Calculated properties

Within PBEsol, a substitutional Zr impurity at the In site in InN (q = +1) (remark: the host's gap nearly or wholly closes in this functional) is found to have a minimum principal value of the onsite force-constant tensor Φii of the zirconium atom of 21.1 eV/Å², a Zr self-force constant in the principal direction of intermediate stiffness of 23.1 eV/Å² and a largest eigenvalue of the on-site force-constant matrix of Zr of 23.1 eV/Å².